DFT results

Ir2AuZn4 (space group Cmmm) was studied in r2SCAN-L (remark: doubtful: it includes the strain energy of another functional's geometry), where its formation energy equals -0.25 eV/atom.